Calculated properties

According to HSE06-D3(BJ)//r²SCAN+rVV10, the reaction Al* + 3 HCl(g) + NH3(g) → Al vacancy holding 3 H + AlCl3(NH3)(g) at a top Al atom (originally bonded to 3 O) on bare amorphous Al2O3 (1.11 nm² cell) (remark: not checked against measurements; one patch of a glass that a learned potential made) has an overall reaction energy per atom removed of -3.71 eV.
According to r²SCAN+rVV10, the etch reaction MgF2(s) + 2 CH4(g) → Mg(CH3)2(g) + 2 HF(g) of crystalline MgF2 (P42/mnm) has an overall reaction energy per atom removed of 8.64 eV.
According to RPBE//r²SCAN+rVV10, the reaction Zr* + 4 F* + 2 Al(CH3)3(g) → Zr vacancy + ZrF2(CH3)2(g) + 2 AlF(CH3)2(g) at a top Zr atom (originally bonded to 6 F) on (100)-oriented β-ZrF4 surface (periodic surface cell, 1.54 nm² in area) (remark: r2SCAN+rVV10 missed its lab check on which materials etch) has an overall reaction energy per atom removed of 1.28 eV.
According to ωB97M-V//r²SCAN+rVV10, the reaction Hf* + 4 F* + 4 HCOOH(g) → Hf vacancy + Hf(HCOO)4(g) + 4 HF(g) at a top Hf atom (originally bonded to 5 F and 1 O) on amorphous-phase HfO2, θ(F) = 6.7 nm⁻² (periodic surface cell, 1.19 nm² in area) (remark: r2SCAN+rVV10 missed its lab check on which materials etch; one patch of a glass that a learned potential made; the surface is metastable, as it has a lower form) has an overall reaction energy per atom removed of 4.97 eV.